Calculated properties

When the 180° domain wall on (11-20) in wurtzite Al0.750Ga0.250N (the armchair inversion boundary, one random arrangement of 240 sites) is calculated with r2SCAN on r2SCAN+rVV10 geometries (remark: not checked against measurements), the σ_DW is 313 mJ/m² and the average domain wall migration barrier per unit area for a one-step advance of a flat wall is 310 mJ/m². When the 180° domain wall on the (21-30) plane in wurtzite GaN (an IDB* with a kink every 2½ cells, whose step moves those kinks, at +1% biaxial strain across the polar axis) is calculated with r2SCAN (remark: not checked against measurements), the σ_DW is 345.3 mJ/m², the domain-wall migration barrier per unit area is 193.0 mJ/m² and the polarisation difference between the two domains separated by the wall is 259.6 μC/cm2. When the 180° DW on (010) in o-Zr0.875Ti0.125O2 (Pca21) (with the tetragonal pattern kept and the polar layers in register, one random arrangement of 216 sites) is calculated with r2SCAN+rVV10 (remark: not checked against measurements; the walls aren't all flat), the σ_DW is 207 mJ/m². We ran HSE06 on r2SCAN+rVV10 geometries on the 180° domain wall on the (21-30) plane in wurtzite Al0.954B0.046N (an IDB* with a kink every 2½ cells, whose step moves those kinks, one random arrangement of 216 sites) (remark: not checked against measurements) and found that its σ_DW is 248 mJ/m². We ran r2SCAN+rVV10 on the 180° domain wall on (100) in polar orthorhombic (Pca21) Zr0.75Hf0.25O2 (with the tetragonal pattern reversed and the polar layers in register, cations ordered with one Hf in each 12-atom cell) (remark: not checked against measurements) and found that its σ_DW is 233.8 mJ/m², its barrier for the whole domain wall to move one step, with oxygen crossing the cation plane is 52.7 mJ/m², its field that removes the barrier for the whole wall to move at 0 K (with oxygen crossing the cation plane) is 3.1 MV/cm, its change in polarization across the wall, with oxygen crossing the cation plane is 133.5 μC/cm2 and its normal expansion at the domain wall, δ_⊥ is -6 pm. When the 180° DW on (010) in o-ZrO2 (Pca21) (with the tetragonal pattern reversed and the polar layers in register, which is locally Pbca, strained across the polar axis by +1.5% along a and 0% along b) is calculated with PBEsol (remark: not checked against measurements), the σ_DW is -3.2 mJ/m², the barrier for rigid one-step wall motion, O staying in its cation tetrahedron is 527.4 mJ/m² and the change of P across the DW, with O remaining inside its cation tetrahedron is 103.1 μC/cm2. When the 180° domain wall on the (11-20) plane in wurtzite BN (the armchair inversion boundary, at +2% biaxial strain across the polar axis) is calculated with LDA on r2SCAN+rVV10 geometries (remark: not checked against measurements), the σ_DW is 906.2 mJ/m² and the domain-wall migration barrier per unit area is 953.9 mJ/m². We ran r2SCAN+rVV10 on the 180° DW on (100) in o-Hf0.5Zr0.5O2 (Pca21) (with the tetragonal pattern kept and the polar layers in register, cations ordered in planes that alternate along a) (remark: not checked against measurements) and found that its σ_DW is 247.3 mJ/m², its barrier for rigid one-step wall motion, O staying in its cation tetrahedron is 102.8 mJ/m², its change of P across the DW, with O remaining inside its cation tetrahedron is 108.0 μC/cm2 and its normal expansion at the domain wall, δ_⊥ is 2 pm. We ran r2SCAN on the 180° domain wall on the (21-30) plane in wurtzite AlN (an IDB* with a kink every 2½ cells, whose step moves those kinks, at -2% biaxial strain across the polar axis) (remark: not checked against measurements) and found that its σ_DW is 305.5 mJ/m², its domain-wall migration barrier per unit area is 246.4 mJ/m² and its polarisation difference between the two domains separated by the wall is 288.5 μC/cm2. When a 90° ferroelectric domain wall lying in the (011) plane of Pca2_1 Hf0.75Zr0.25O2 in the head-to-tail configuration (a twin that exchanges b and c, by the operation (a,c,b), cations ordered with one Zr in each 12-atom cell) is calculated with LDA on r2SCAN+rVV10 geometries (remark: not checked against measurements), the σ_DW is 351.5 mJ/m² and the barrier for rigid one-step wall motion, O staying in its cation tetrahedron is 17.5 mJ/m². We ran r2SCAN on the 180° domain wall on (110) in tetragonal PbTiO3 (at +1% biaxial strain across the polar axis) (remark: not checked against measurements) and found that its σ_DW is 234.1 mJ/m², its domain-wall migration barrier per unit area is 231.2 mJ/m² and its polarisation difference between the two domains separated by the wall is 217.9 μC/cm2. We ran r2SCAN+rVV10 on the 180° domain wall on (11-20) in wurtzite Ga0.500Sc0.500N (the armchair inversion boundary, one random arrangement of 240 sites) (remark: not checked against measurements) and found that its σ_DW is 191 mJ/m² and its average domain wall migration barrier per unit area for a one-step advance of a flat wall is 102 mJ/m². We ran PBEsol on the 180° DW on (010) in o-HfO2 (Pca21) (with the tetragonal pattern kept and the polar layers in register, strained across the polar axis by -3% along a and 0% along b) (remark: not checked against measurements) and found that its σ_DW is 411 mJ/m², its barrier for rigid one-step wall motion, O staying in its cation tetrahedron is 44.0 mJ/m² and its change of P across the DW, with O remaining inside its cation tetrahedron is 117.0 μC/cm2. We ran LDA on r2SCAN+rVV10 geometries on the (110) 180° domain wall in tetragonal BaTiO3 (at -2.5% biaxial strain across the polar axis) (remark: not checked against measurements) and found that its σ_DW is 35.3 mJ/m². When the 180° domain wall on the (10-10) plane in wurtzite Al0.417Ga0.583N (the zigzag inversion boundary IDB*, one random arrangement of 216 sites) is calculated with r2SCAN+rVV10 (remark: not checked against measurements), the σ_DW is 318 mJ/m² and the average domain wall migration barrier per unit area for a one-step advance of a flat wall is 565 mJ/m². We ran r2SCAN on r2SCAN+rVV10 geometries on the (100) 180° domain wall in tetragonal Pb0.500Sr0.500TiO3 (one random arrangement of 180 sites) (remark: not checked against measurements) and found that its σ_DW is 45 mJ/m². When the 180° domain wall on the (10-10) plane in wurtzite Al0.500Mg0.250Zr0.250N (the zigzag inversion boundary IDB*, one random arrangement of 216 sites) is calculated with HSE06 on r2SCAN+rVV10 geometries (remark: not checked against measurements), the σ_DW is 137 mJ/m² and the average domain wall migration barrier per unit area for a one-step advance of a flat wall is 219 mJ/m². When the 180° DW on (010) in o-Hf0.625Zr0.375O2 (Pca21) (with the tetragonal pattern reversed and the polar layers in register, which is locally Pbca, one random arrangement of 168 sites) is calculated with r2SCAN on r2SCAN+rVV10 geometries (remark: not checked against measurements), the σ_DW is -21 mJ/m² and the mean barrier for the wall to move one step, held flat (with oxygen crossing the cation plane) is 253 mJ/m². We ran PBEsol on the 180° domain wall on the (10-10) plane in wurtzite ZnO (the zigzag inversion boundary IDB*, at -3% biaxial strain across the polar axis) (remark: not checked against measurements) and found that its σ_DW is 194.4 mJ/m², its domain-wall migration barrier per unit area is 343.4 mJ/m² and its polarisation difference between the two domains separated by the wall is 197.4 μC/cm2. When the 180° domain wall on (31-40) in wurtzite MgTe (an IDB* with a kink every 3½ cells, whose step moves those kinks) is calculated with PBEsol (remark: not checked against measurements), the σ_DW is 72 mJ/m², the domain-wall migration barrier per unit area is 37.7 mJ/m² and the polarisation difference between the two domains separated by the wall is 87.2 μC/cm2. When the 180° domain wall on the (31-40) plane in wurtzite MgSe (an IDB* with a kink every 3½ cells, whose step moves those kinks) is calculated with r2SCAN (remark: not checked against measurements), the σ_DW is 84 mJ/m², the domain-wall migration barrier per unit area is 46.2 mJ/m² and the polarisation difference between the two domains separated by the wall is 100.4 μC/cm2. We ran r2SCAN+rVV10 on the 180° domain wall on the (21-30) plane in wurtzite Al0.333Ga0.667N (an IDB* with a kink every 2½ cells, whose step moves those kinks, one random arrangement of 216 sites) (remark: not checked against measurements) and found that its σ_DW is 370 mJ/m². When the 180° domain wall on the (11-20) plane in wurtzite Al0.833B0.167N (the armchair inversion boundary, one random arrangement of 240 sites) is calculated with r2SCAN on r2SCAN+rVV10 geometries (remark: not checked against measurements), the σ_DW is 315 mJ/m² and the average domain wall migration barrier per unit area for a one-step advance of a flat wall is 289 mJ/m². When the (100) 180° domain wall in tetragonal KNbO3 (at -2% biaxial strain across the polar axis) is calculated with r2SCAN+rVV10 (remark: not checked against measurements), the σ_DW is 26.2 mJ/m², the polarisation difference between the two domains separated by the wall is 105.1 μC/cm2, the normal expansion at the domain wall, δ_⊥ is 2 pm and the largest Bloch-like polar displacement in the wall is 0.000 Å. When the 180° domain wall on the (31-40) plane in wurtzite CdS (an IDB* with a kink every 3½ cells, whose step moves those kinks, at -3% biaxial strain across the polar axis) is calculated with LDA on r2SCAN+rVV10 geometries (remark: not checked against measurements), the σ_DW is 168.3 mJ/m² and the domain-wall migration barrier per unit area is 73.0 mJ/m². When the 180° domain wall on the (10-10) plane in wurtzite Al0.833Y0.083B0.083N (the zigzag inversion boundary IDB*, one random arrangement of 216 sites) is calculated with HSE06 on r2SCAN+rVV10 geometries (remark: not checked against measurements; the walls aren't all flat), the σ_DW is 218 mJ/m² and the average domain wall migration barrier per unit area for a one-step advance of a flat wall is 542 mJ/m². We ran r2SCAN on r2SCAN+rVV10 geometries on the 180° DW on (010) in o-Hf0.750Zr0.250O2 (Pca21) (with the tetragonal pattern reversed and the polar layers in register, which is locally Pbca, one random arrangement of 168 sites) (remark: not checked against measurements) and found that its σ_DW is -24 mJ/m² and its mean barrier for the wall to move one step, held flat (with oxygen crossing the cation plane) is 263 mJ/m². We ran PBEsol on r2SCAN+rVV10 geometries on the (11-20) 180° domain boundary of R3c Li0.841Na0.159NbO3 (the Y wall, one random arrangement of 220 sites) (remark: not checked against measurements) and found that its σ_DW is 134 mJ/m² and its average domain wall migration barrier per unit area for a one-step advance of a flat wall is 26 mJ/m². When the 180° domain wall on the (10-10) plane in wurtzite Ga0.917B0.083N (the zigzag inversion boundary IDB*, one random arrangement of 216 sites) is calculated with r2SCAN on r2SCAN+rVV10 geometries (remark: not checked against measurements), the σ_DW is 320 mJ/m² and the average domain wall migration barrier per unit area for a one-step advance of a flat wall is 542 mJ/m². We ran r2SCAN+rVV10 on the 180° domain wall on the (11-20) plane in wurtzite Al0.583Mg0.208Hf0.208N (the armchair inversion boundary, one random arrangement of 240 sites) (remark: not checked against measurements) and found that its σ_DW is 232 mJ/m² and its average domain wall migration barrier per unit area for a one-step advance of a flat wall is 163 mJ/m². We ran r2SCAN+rVV10 on the 180° domain wall on the (21-30) plane in wurtzite Al0.250Ga0.750N (an IDB* with a kink every 2½ cells, whose step moves those kinks, one random arrangement of 216 sites) (remark: not checked against measurements) and found that its σ_DW is 374 mJ/m². When the 180° domain wall on the (11-20) plane in wurtzite LiI (the armchair inversion boundary, at -3% biaxial strain across the polar axis) is calculated with LDA on r2SCAN+rVV10 geometries (remark: not checked against measurements), the σ_DW is 46.1 mJ/m² and the domain-wall migration barrier per unit area is 49.5 mJ/m².